Computed values

We ran r2SCAN+rVV10 on monoclinic K2Mg2Se2S (space group #12) and found that its V_zz(K) is 2.70 ×10²¹ V/m², its EFG asymmetry parameter η at the K site is 0.19, its K quadrupolar coupling constant C_Q (absolute value) is 3.93 MHz, its highest zero-field quadrupole resonance frequency of the K nuclei is 1.98 MHz, its V_zz(Mg) is -1.07 ×10²¹ V/m² and its EFG asymmetry parameter η at the Mg site is 0.52.

We ran DFT-HSE06 on monoclinic Cm(CN2)Cl (space group #11) and found that its computed energy band gap is 4.68 eV.

When orthorhombic Nb2Ni2Al (space group #65) is calculated with DFT-r2SCAN, the DOS at E_F is 0.61 per eV per atom.

When orthorhombic VNiRuRh (space group #47) is calculated with DFT-r2SCAN, the optical reflectivity R at 450 nm is 70 %, the optical reflectivity R at 550 nm is 72 %, the optical reflectivity R at 633 nm is 73 % and the optical reflectivity R at 650 nm is 73 %.

We ran r2SCAN+rVV10 on trigonal MgCd5P2Cl6 (space group #164) and found that its average volume of magnesium atoms by Bader partitioning is 5.8 Å^3, its average volume of cadmium atoms by Bader partitioning is 21.0 Å^3, its average volume of phosphorus atoms by Bader partitioning is 26.1 Å^3 and its average volume of chlorine atoms by Bader partitioning is 29.8 Å^3.

We ran DFT-HSE06 on Ba2SiAs2 (space group P21/c) and found that its computed energy band gap is 0.79 eV.

When the 99Ru Mössbauer resonance in orthorhombic ZrNb2Ru3 (space group #65) is calculated with DFT-r2SCAN, the average isomer shift relative to Ru metal is 0.00 mm/s.

When tetragonal RuPdAl2 (space group #123) is calculated with DFT-r2SCAN, the CIE 1976 lightness is 76, the a* value is 4, the b* is 7 and the CIELAB chroma C* is 8.

When tetragonal Ba2Pt4AuAs3 (space group #115) is calculated with DFT-r2SCAN, the imaginary dielectric function ε_2 (interband only) at 3 eV is 9.1 and the imaginary dielectric function ε_2 (interband only) at 5 eV is 7.7.

We ran r2SCAN shifted to the HSE06 gap on monoclinic MgMnMo2N4 (space group #13) and found that its static refractive index n(0) is 3.43, its high-frequency dielectric constant ε_∞ is 11.7, its index of refraction n for 589 nm light is 3.94, its long-wavelength Δn is 0.475, its double refraction for 589 nm light is 0.589 and its direct absorption onset at α = 1 μm⁻¹ is 1.90 eV.

When monoclinic SrBiMnSbO6 (space group #7) is calculated with r2SCAN+U, the number of electrons in occupied 6s states per Bi atom is 1.8, the DOS-weighted average of E − E_VBM over occupied Bi 6s states is -9.04 eV, the number of electrons in occupied 6p states per Bi atom is 1.3, the DOS-weighted average of E − E_VBM over occupied Bi 6p states is -4.31 eV, the number of electrons in occupied 3d states per Mn atom is 5.2 and the DOS-weighted average of E − E_VBM over occupied Mn 3d states is -2.27 eV.

We ran r2SCAN+rVV10 shifted to the HSE06 gap on monoclinic LiPuBr6 (space group #12) and found that its principal refractive index at 589 nm (axis inclined 23° to c) is 1.95, its refractive index at 589 nm for light polarized at 28° to b is 2.28 and its refractive index n at 43° from [100] (λ = 589 nm) is 2.35.

When monoclinic C11H15NO2 (space group #4) is calculated with r2SCAN+rVV10 shifted to the HSE06 gap, the principal refractive index at 589 nm (axis inclined 44° to c) is 1.66, the refractive index n along [010] at λ = 589 nm is 1.71 and the refractive index n at 37° from [100] (λ = 589 nm) is 1.79.

We ran DFT-r2SCAN on hexagonal Zr4CuInC2 (space group #187) and found that its DOS at E_F is 0.60 per eV per atom.

We ran DFT-r2SCAN on hexagonal Ca3Au5 (space group #189) and found that its width of the energy range where the principal components of Re ε differ in sign is 0.00 eV and its ⟨ε_2^inter⟩ (800–2500 nm) is 24.

We ran DFT-r2SCAN on monoclinic CaZr2F10 (space group #15) and found that its volume is 14.4 Å³/atom.

We ran r2SCAN+rVV10 on Sc2HfTe4 (space group C2/m) and found that its imaginary dielectric function ε_2 (interband only) at 3 eV is 9.6 and its imaginary dielectric function ε_2 (interband only) at 5 eV is 8.1.

When hexagonal YbAgBi (space group #186) is calculated with r2SCAN+rVV10, the (ρλ)_max (worst transport axis) is 119 ×10⁻¹⁶ Ω m².

We ran DFT-r2SCAN on MgPt5Zn4 (space group P4/mmm) and found that its computed electronic band gap E_g with SOC included is 0.00 eV.

When tetragonal Cs3Pu2Cl7 (space group #139) is calculated with DFT-HSE06, the computed direct band gap is 1.00 eV.

We ran DFT-r2SCAN on tetragonal MnAu3 (space group #123) and found that its wavelength of the reflectance dip is 560 nm and its R_min at the reflectivity dip is 55 %.

When Cs3PbMn2Br9 (space group P-3m1) is calculated with r2SCAN+U+rVV10 shifted to the HSE06 gap, the static refractive index n(0) is 1.94, the high-frequency dielectric constant ε_∞ is 3.76, the index of refraction n for 589 nm light is 2.01, the long-wavelength Δn is 0.005, the double refraction for 589 nm light is 0.005 and the Abbe coefficient is 19.

When triclinic Ag3Mo3O9(AsO4) (space group #2) is calculated with DFT-r2SCAN, the mean Bader charge on silver atoms is 0.80 e, the mean Bader charge on molybdenum atoms is 2.79 e, the mean Bader charge on arsenic atoms is 2.83 e and the mean Bader charge on oxygen atoms is -1.05 e.

We ran DFT-r2SCAN on rhombohedral AgAl3 (space group #166) and found that its CIE 1976 lightness is 91, its a* value is 2, its b* is -3 and its CIELAB chroma C* is 4.